DFT results

crystal, space group, method, enthalpy of formation [eV atom⁻¹]
monoclinic MnTa2W2Cr, "C2/m, no. 12", DFT (PBEsol), -0.02